Computed values

YZr4Rh5 in P4/mmm was studied in r²SCAN, where its bulk modulus equals 148 GPa.

Bi$_{6}$HfO$_{8}$(PO$_{4}$)$_{2}$ in C2, monoclinic was studied in r²SCAN, where its bulk modulus equals 60 GPa.